DFT results

At the LDA level, HfZrCo2Ni2Zn2 (P-4m2) (remark: doubtful: it includes the strain energy of another functional's geometry) shows a ΔE_mix vs. F-43m ZrCoNiZn and F-43m HfCoNiZn of 0.374 meV/atom.